Computed values

According to r²SCAN, NbPd2 (Immm) has a shear modulus of 80 GPa and a Young's modulus of 212 GPa.

At the HSE06 level, Cu3TaSeS3 (R3m) shows a calculated least direct gap of 3.37 eV and a density of 5.12 g/cm³.

At the r²SCAN level, Y2Co9Ni6Cu2 (R-3m) shows a net magnetic moment of 0.9 μB/atom.

According to r²SCAN, BaAlF5 (P21) has a density of 4.64 g/cm³, an energy above competing phases of -2 meV/atom and a cohesive energy of 5.50 eV/atom. In the lab, BaAlF5 (α, orthorhombic, P212121) shows a density of 4.53 g/cm³ (powder).